Na3Ni(AsO4)(CO3) [P2_1/m] by HSE06 → theoretical bandgap energy 5.21 eV